{"compound": "ZnC2O4·4H2O", "space_group": "P3121", "method": "HSE", "calculated least direct gap [eV]": 5.21, "calculated band gap with spin-orbit coupling [eV]": 5.21}
{"compound": "BaCaPCl", "space_group": "R3m", "method": "r2SCAN+rVV10", "quadrupole coupling size (Cl) [MHz]": 3.72, "highest NQR line (Cl) [MHz]": 1.86}
{"compound": "Na6Au2O", "space_group": "Fm-3m", "method": "r²SCAN", "colour CIELAB (L*)": 50, "colour CIELAB (a*)": 23, "colour CIELAB (b*)": -5, "colour CIELAB (C*)": 24}
{"compound": "RbK2AuO2", "space_group": "Pnnm", "method": "r²SCAN", "calculated least direct gap with spin-orbit coupling [eV]": 2.18}
{"compound": "Sr2NiIrO6", "space_group": "P1", "method": "r2SCAN+U", "gap slope with pressure [meV/GPa]": -2.7, "calculated gap slope with log volume [eV]": 0.41, "calculated least direct gap slope with log volume [eV]": 0.43, "log moment slope with log volume": 0.20, "hydrostatic bulk modulus [GPa]": 151}
{"compound": "LaCu4GeP2", "space_group": "P4/nmm", "method": "r²SCAN", "volume [Å³ per atom]": 15.8}
{"compound": "δ-SrSiO3", "method": "r2SCAN shifted to the HSE06 gap", "refractive index at long wavelengths": 1.64, "electronic permittivity": 2.68, "refractive index at 589 nm": 1.65, "birefringence at long wavelengths": 0.007, "birefringence at 589 nm": 0.007, "Abbe number": 70, "observed": "SrSiO3 (monoclinic): refractive index 1.637 (at 589 nm, larger of two listed indices)"}
{"compound": "Ti2Ru", "space_group": "I4/mmm", "method": "r²SCAN", "interband ε2 (0.5 eV)": 77, "interband ε2 (0.75 eV)": 27, "interband ε2 (1 eV)": 12, "interband ε2 (1.25 eV)": 15, "interband ε2 (1.5 eV)": 24, "interband ε2 (2 eV)": 36}
{"compound": "BaSr2Ga2Al3", "space_group": "P63/mmc", "method": "r²SCAN", "interband ε2 (0.5 eV)": 28, "interband ε2 (0.75 eV)": 32, "interband ε2 (1 eV)": 38, "interband ε2 (1.25 eV)": 27, "interband ε2 (1.5 eV)": 18, "interband ε2 (2 eV)": 23}
{"compound": "YSiBO5", "space_group": "P3121", "method": "r2SCAN + SOC", "valence spin splitting [meV]": 0.00, "conduction spin splitting [meV]": 0.00}
{"compound": "LaIr2Al9", "space_group": "I41/amd", "method": "r²SCAN", "energy of formation [eV per atom]": -0.64}
{"compound": "Pt7Ag5", "space_group": "Pmm2", "method": "r²SCAN", "electrons per atom (filled shells, Pt 5d)": 9.0, "band centre from the Fermi level (filled shells, Pt 5d) [eV]": -2.92, "electrons per atom (filled shells, Ag 4d)": 9.8, "band centre from the Fermi level (filled shells, Ag 4d) [eV]": -4.42}
{"compound": "HfAg2", "space_group": "I4/mmm", "method": "r²SCAN", "magnetisation [T]": 0.075, "spin polarisation at Fermi level [%]": 4}
{"compound": "Sc2Co3Al", "space_group": "P63/mmc", "method": "r²SCAN", "quadrupole coupling size (Co) [MHz]": 9.34, "highest NQR line (Co) [MHz]": 2.00, "field gradient Vzz (Al) [×10²¹ V/m²]": -1.13, "field gradient's asymmetry (Al)": 0.00, "quadrupole coupling size (Al) [MHz]": 3.99, "highest NQR line (Al) [MHz]": 1.20}
{"compound": "NiFe2Br6Cl2", "space_group": "P-3", "method": "r2SCAN+U+rVV10", "volume [Å³ per atom]": 29.6}
{"compound": "Ba8Rh3F", "space_group": "R-3m", "method": "r2SCAN+rVV10", "electrons per atom (filled shells, Ba 5p)": 6.0, "band centre from the Fermi level (filled shells, Ba 5p) [eV]": -13.99, "electrons per atom (filled shells, Rh 4d)": 9.1, "band centre from the Fermi level (filled shells, Rh 4d) [eV]": -1.74, "electrons per atom (filled shells, F 2p)": 5.8, "band centre from the Fermi level (filled shells, F 2p) [eV]": -6.75}
{"compound": "C4H6AgF6N2Sb", "space_group": "P21/c", "method": "r2SCAN+rVV10", "electrons per atom (filled shells, C 2p)": 2.7, "band centre from the valence band top (filled shells, C 2p) [eV]": -5.08, "electrons per atom (filled shells, N 2p)": 3.7, "band centre from the valence band top (filled shells, N 2p) [eV]": -3.96, "electrons per atom (filled shells, H 1s)": 0.6, "band centre from the valence band top (filled shells, H 1s) [eV]": -5.25}
{"compound": "CaSc2MgAu4", "space_group": "R-3m", "method": "r²SCAN", "states at Fermi level with spin-orbit coupling [per eV per atom]": 0.60}
{"compound": "CeCoSiH", "space_group": "P4/nmm", "method": "r²SCAN", "nearest neighbours (Co–Si) [Å]": 2.26, "nearest neighbours (Ce–H) [Å]": 2.38}
{"compound": "Ac4O2Se3F2", "space_group": "P-3m1", "method": "r²SCAN", "electron mass (in the ab plane) [m_e]": 0.63, "electron mass (along c) [m_e]": 0.61}
{"compound": "Mg6NiCrO8", "space_group": "P4/mmm", "method": "HSE", "sizes of the largest moments within atomic spheres (Cr) [μB]": 3.14, "sizes of the largest moments within atomic spheres (Ni) [μB]": 1.64}
{"compound": "C2H6O6Sr", "space_group": "P212121", "method": "r2SCAN+rVV10", "volume [Å³ per atom]": 10.1}
{"compound": "full-Heusler Ni2TiIn", "method": "r²SCAN", "interband ε2 (0.5 eV)": 39, "interband ε2 (0.75 eV)": 45, "interband ε2 (1 eV)": 24, "interband ε2 (1.25 eV)": 13, "interband ε2 (1.5 eV)": 13, "interband ε2 (2 eV)": 21}
{"compound": "Sc4AuAl3", "space_group": "P4/mmm", "method": "r²SCAN", "unscreened plasma energy of free electrons [eV]": 3.22, "least unscreened plasma energy over polarisations [eV]": 2.34, "lowest plasmon [eV]": 13.90, "plasmonic quality −ε1/ε2 at 633 nm": 0.11, "sunlight absorbed by an opaque piece [%]": 43, "daylight through a 10 nm film [%]": 23}